formula & method & remark & E$_c$ − E$_F$ at the interface [eV] & E$_F$ − E$_v$ at the interface [eV] \\
\hline
hexagonal MnTe(0001) covered by tetragonal TiAl$_3$(101) & r2SCAN+rVV10 with HSE06 band edges & this method failed a lab check: a barrier's change between two metals on one substrate & 0.91 & 0.16 \\